compound	system	functional	remark	Arrhenius activation energy of the reaction from the adsorbed state (250 °C) [eV]	log10 of the rate constant of the reaction from the adsorbed state in s⁻¹ (250 °C)
amorphous Al2O3 with 7.2 OH per nm²	reaction O-H* + Hf(MeCp)2Me(OMe) → O-Hf(MeCp)2(OMe)* + CH4 (Hf(MeCp)2Me(OMe) = methoxo(methyl)bis(methylcyclopentadienyl)hafnium), 2.22 nm² cell, gas at 10 Pa	transition-state theory on ωB97M-V//r2SCAN+rVV10	r2SCAN+rVV10 missed its lab check on sticking probabilities; includes a rearrangement of the surface; one patch of a glass that a learned potential made; the slab has a lower form	0.70	6.5